| formula | system | method | remark | V–Ge distance to the 4 nearest Ge neighbors [Å] | radial force constant k$_{r}$ between V and each of its 4 nearest Ge neighbours [eV/Å²] |
|---|---|---|---|---|---|
| zinc-blende Ge$_{0.5}$Si$_{0.5}$ | substitutional vanadium impurity at the Si site, ordered structure, charge state -1, 2 unpaired electrons | PBEsol | from a small supercell, whose images affect the defect strongly | 2.43 | 8.1 |